First-principles data

tetragonal ScHfZr4Si4 [P4/m] was studied in r²SCAN, where its sizes of spin moments (with spin-orbit coupling, Sc) equals 0.22 μB and its net spin moment (with spin-orbit coupling) equals 1.23 μB per formula unit.
Ce2NpN4 [Pbam] was studied in r²SCAN, where its volume equals 15.3 Å³/atom.
Within r2SCAN+rVV10, monoclinic K2SrCeSe4 [P2/m] is found to have an electron density of states mass of 29 m_e, an effective density of conduction states at 300 K of 4e+21 per cm³, a distance to the next conduction band of 0.00 eV, a hole mass of 1.3 m_e, a hole density of states mass of 1.6 m_e and an effective density of valence states at 300 K of 5e+19 per cm³.
tetragonal NaBiCd2O4 [I-4m2] was studied in r2SCAN shifted to the HSE06 gap, where its refractive index at long wavelengths equals 2.53, its electronic permittivity equals 6.39, its refractive index at 589 nm equals 2.83, its birefringence at long wavelengths equals 0.075, its birefringence at 589 nm equals 0.221 and its onset of direct absorption at 1 per μm equals 1.49 eV.
Within r²SCAN, hexagonal Sc3FeGa3Ge2 [P-62m] is found to have a plasma frequency of 1.14 eV, a rms Fermi velocity of 1.89 ×10⁵ m/s, a resistivity times mean free path of 81.8 ×10⁻¹⁶ Ω m², a lowest plasma frequency of 1.04 eV, a highest plasma frequency of 1.32 eV and a resistivity times mean free path along best axis of 56.8 ×10⁻¹⁶ Ω m².
Within r²SCAN, monoclinic ErMoO4F [P2_1/c] is found to have a mean electron effective mass of 4.00 m_e.
Within r2SCAN+rVV10, BaAs2Te2Se6 [P-1] is found to have a bulk modulus of 22 GPa.
Within r2SCAN+rVV10, hexagonal AcBr3 [P6_3/m] is found to have a bulk modulus of 30 GPa.